Computed values

transition-state theory on rev-vdW-DF2//r2SCAN+rVV10 predicts that RuO4 adsorbed on a full inhibitor layer of methanesulfonic acid (bound by MeSO3H → CH3SO3* + ½ H2; 5.7 per nm²), less one molecule per cell, on bare (0001) face of ruthenium (1.57 nm² supercell, gas pressure 10 Pa) (remark: not checked against measurements; its electronic state is in doubt; with estimated vibrations) has a log₁₀ of the equilibrium fractional surface coverage of the undissociated molecule at 250 °C, reactions excluded of 0.0.
scalar-relativistic r2SCAN predicts that an isolated pair of neutral Ca and Ag atoms (lowest electronic state found, spin-unrestricted) has a spin-squared expectation value ⟨S²⟩ at 0.6 Å of 3.75, a spin-squared expectation value ⟨S²⟩ at 0.7 Å of 0.76, a spin-squared expectation value ⟨S²⟩ at 0.8 Å of 0.76, a spin-squared expectation value ⟨S²⟩ at 0.9 Å of 0.76, a spin-squared expectation value ⟨S²⟩ at 1 Å of 0.76 and a spin-squared expectation value ⟨S²⟩ at 1.1 Å of 0.76.
DFT (r2SCAN) gives B-substituted SiGe (F-43m, 3.7% B occupancy on the Si site, 8.7×10²⁰ cm⁻³) (atomically ordered alloy, neutral dopants on a regular lattice, r2SCAN cell of the dopant-free crystal, SOC off) (remark: the same calculation in HSE06 missed its lab check) an optical effective mass of holes m*_opt of 0.325 m_e and a Drude plasma frequency of 1.92 eV.
rev-vdW-DF2//r2SCAN+rVV10 predicts that the reaction N-H* + BuCCH → N-(BuCCH·H)* (BuCCH = 1-hexyne) on amorphous Si₃N₄ film surface with NH₂ and NH site densities of 4.3 and 4.3 nm⁻², respectively (1.16 nm² supercell) (remark: not checked against measurements; its edge-sharing tetrahedra may be unusually reactive; one patch of a glass that a learned potential made; the slab has a lower form) has an adsorbed-product state energy with respect to the isolated reactants of -1.79 eV.